Formula & Space group & Case & Functional & Remark & Q (V_Nb mechanism, equilibrium, Nb-rich, from the most stable site) [eV] & Equilibrium activation energy for diffusion by the Nb vacancy mechanism, relative to its most stable site (N-rich limit) [eV] \\
\hline
Nb2N & P-31m & dissolved Cd, rich limits set by the pure elements or spontaneous vacancies, ignoring other compounds & RPBE on r2SCAN geometries & the same calculation in r2SCAN missed its lab check & 5.56 & 4.34 \\